Computed values

Ge2 Mg1 O4 Sn1, 2D form by r2SCAN meta-GGA → enthalpy of formation -1.48 eV atom⁻¹
trigonal Hf3 Mo1 N6 W2 in P3, no. 143 by MACE-MPA-0 (machine-learned potential) → enthalpy of formation -0.86 eV atom⁻¹